V6NbHf2 (space group #164) by DFT-PBE → total magnetic moment per atom 0.00 μB/atom
zirconium cobalt hydride (ZrCoH3) (space group #63), spin-restricted by DFT-PBE → D_calc 6.44 g cm⁻³, atomisation energy per atom 4.01 eV/atom, electronic DOS g(E_F) 0.54 per eV per atom; vs observed: ZrCoH3 (Cmcm): density 6.5 g/cm³
Fe(OH)Cl (space group Pmc21) by DFT-PBE → maximum on-site magnetic moment 3.37 μ_B, volume magnetization μ_0M 0.00 T, magnetic energy difference ΔE = E_other − E_FM (lowest-energy other order) -8 meV per magnetic atom
wurtzite-stannite MgCu2SiS4 by DFT-PBE → total magnetic moment per atom 0.00 μB/atom
Mg(OH)2·H2O (space group #5) by r2SCAN+D3 → V/N 7.7 Å³ per atom
Pa2CeO7 (space group #166) by r2SCAN+U → shear elastic modulus 70.5 GPa, modulus of elasticity 190 GPa
ZrRe4B4 (space group P42/n) by DFT-r2SCAN → V/N 12.6 Å³ per atom
Li2TiO3 (space group C2/m) by DFT-r2SCAN → total magnetic moment per atom 0.00 μB/atom